| crystal | space group | functional | ΔEf [eV per atom] |
|---|---|---|---|
| Ir5 Mn7 | Pmmm, No. 47 | DFT-r2SCAN | -0.44 |
| Fe1 Ta2 Te6 | C2/m, No. 12 | r2SCAN+rVV10 | -0.31 |